DFT results

- Mn3Pt4Ga [#123]: DFT-PBE highest magnetic moment on any atom 3.70 μB, magnetisation μ0M 0.00 T, abs((N_↑ − N_↓)/(N_↑ + N_↓)) at EF 0.0 %, magnetic energy difference ΔE = E_other − EFM (lowest-energy other order) -281 meV per magnetic atom